compound & symmetry & expt. & theory & remark & formation energy [eV per atom] \\
\hline
VRh3 & P63/mmc & - & OFR2 & doubtful: it includes the strain energy of another functional's geometry & -0.41 \\
Y$_2$Sc$_2$Cu$_4$O$_4$TeSe$_3$ & I4mm & - & SCAN & doubtful: it includes the strain energy of another functional's geometry & -2.07 \\
Fe4Pt3Ni & P4/mmm & - & LDA & doubtful: it includes the strain energy of another functional's geometry & -0.11 \\
KN3 & R-3m & KN3 (I4/mcm): formation enthalpy -1.4 kJ/mol (298 K) & optB88-vdW & - & -0.35 \\